{"compound": "amorphous SiO2 with a surface OH density of 4.1 nm⁻²", "system": "O atom (bonded to H, and to Si of the surface; donating an H bond to O) of intact adsorbed OH, θ = 0.69 nm⁻²", "method": "r2SCAN ΔSCF on r2SCAN+rVV10 geometries", "remark": "its lab check passed, but had no case like this; one small patch, and a learned potential made the glass; the surface is metastable, as it has a lower form; a bond of the surface opens", "core-level O 1s binding energy (from the vacuum level of the adsorbate-free surface, calibrated to one measured line) [eV]": 537.80, "core-level O 1s binding-energy shift (relative to the substrate's own line) [eV]": -0.41, "initial-state part of the O 1s shift (relative to the substrate's own line) [eV]": -1.04, "final-state (screening) part of the O 1s shift (relative to the substrate's own line) [eV]": 0.63}
{"compound": "dimerized Si(100) (2×1) fully covered by OH/H pairs, one per dimer, with the OH groups in line along one side of the row", "system": "O atom (in C4H12O4Ti; bonded to C and Ti; one of 2 alike) of reacted Ti(OMe)4 (turned into C4H13O5Ti (with OH from the slab, on Si)), θ = 0.85 nm⁻²", "method": "r2SCAN ΔSCF on r2SCAN+rVV10 geometries", "remark": "its lab check passed, but had no case like this; the surface is metastable, as it has a lower form; other products may be lower", "core-level O 1s binding energy (from the vacuum level of the adsorbate-free surface, calibrated to one measured line) [eV]": 536.22}